DFT results

| crystal | symmetry | case | theory | computed smallest valence-to-conduction band gap at the same k-point [eV] |
|---|---|---|---|---|
| NaLi2BiI6 | R3 | ε_biax = +3% in the (0001) plane, all other strains zero | HSE06 | 3.514 |